Calculated properties

formula, symmetry, theory, computed energy band gap [eV]
Na3CrF6, P21/c, r2SCAN meta-GGA, 3.71